According to HISS, Cs2Cu2ZrTe4 (C222) has a theoretical maximum gap around the Fermi energy of 2.190 eV and a theoretical electronic gap between occupied and empty levels of 2.190 eV.